With PBEsol, we obtain for Au5AgAl [P4/mmm] a bulk modulus of 141 GPa.
With PBEsol, we obtain for LiZrRuP [F-43m] a bulk modulus of 167 GPa.
With PBEsol, we obtain for CsLiCdTe2 [I-4m2] a bulk modulus of 20 GPa.
Calculations on ZnAlAsSe [R3m] with PET-OMat-S (machine-learned potential) yield a bulk modulus of 60 GPa.
With r²SCAN+D3(BJ), we obtain for ReVS3Te [P3m1] a bulk modulus of 48 GPa.
Calculations on ZnTaVO6 [P1] with HSE06 yield a bulk modulus of 34 GPa.
Calculations on CsRbSn2F6 [Amm2] with PBEsol yield a bulk modulus of 15 GPa.
Calculations on Li2MgZrSe4 [P2/m] with PET-OMAD-S+D3(BJ) (machine-learned potential) yield a bulk modulus of 52 GPa.
With PET-MAD-S 1.6 (machine-learned potential), we obtain for In2GaAl2As5 [R3m] a bulk modulus of 61 GPa.
Calculations on Pd2PtTeS5 [Cm] with rVV10 yield a bulk modulus of 45 GPa.
With r²SCAN+rVV10, we obtain for Sn2ZrS3Te3 [P3m1] a bulk modulus of 31 GPa.
With HSE06, we obtain for Ti6PdPt [Pm-3] a bulk modulus of 163 GPa.